DFT results

formula	symmetry	case	method	remark	result	measured
trigonal TaWMo3P5	P3m1, No. 156	-	PET-MAD-S 1.6 (machine-learned potential)	-	bulk modulus 201 GPa	-
HgMg$_{2}$SeTe$_{2}$	I-4m2	at the lattice parameters of Cd$_{2}$HgSeTe$_{2}$	HSE03	-	theoretical band gap 1.31 eV	-
Na2TaNbO6	R3	+1% biaxial strain in the (0001) plane	AM05	-	electron effective mass m* 0.69 m_e	-
ZnCdO$_{2}$	P3m1	at 5 GPa	PBEsol	-	cell parameter a 3.316 angstrom; unit-cell parameter c 5.601 angstrom; mass per unit volume 6.534 g/cc; nearest-neighbor distance averaged over all atoms 1.991 angstrom; shortest Zn–neighbor distance in the first coordination shell 1.915 angstrom; longest Zn–neighbour distance in the first coordination sphere 1.998 angstrom	-
orthorhombic PtSi	-	-1% biaxial strain parallel to (001)	PET-OMAD-S (machine-learned potential)	without LO-TO splitting	top zone-centre optical mode 416 cm⁻¹	-
MoSSe	-	nanosheet, uniaxial strain ε$_{yy}$ = +1.5%, y in-plane and ⊥ shortest lattice vector	PBEsol	-	electron effective mass m* 0.51 m_e	-
ZnMgSiO$_{4}$	C2/m	-3% strain along [010], no Poisson relaxation	GLLB-SC	-	electron effective mass m* 0.43 m_e	-
Mn3PtN	R-3m	-	r2SCAN	-	net magnetic moment μ 0.00 μB per atom	-
In2Al2N3As	Cm	-	revPBE	-	theoretical band gap 0.00 eV	-
TaC	P6$_{3}$/mmc	wurtzite starting geometry	SevenNet-0 (machine-learned potential)	-	Hill-averaged shear modulus G$_{H}$ 48.40 GPa; aggregate Young's modulus Y (VRH) 136.0 GPa; energy relative to the P-62m phase -215.9 meV/atom	TaC (Fm-3m): shear modulus = 221 GPa, Young's modulus = 579 GPa
MgHgSbBr	R3m	-	PET-OMat-S (machine-learned potential)	-	volume per atom 37.0 Å3/atom	-
Mo$_{3}$ZrS$_{8}$	Pmm2	-1.2% biaxial strain parallel to (010)	rev-vdW-DF2	doubtful: the average over energy may be far from the value at the Fermi level itself, and can even change the other way	D(E) averaged from about 0.4 eV below to about 0.4 eV above E$_{F}$ 0.306 states/eV per atom	-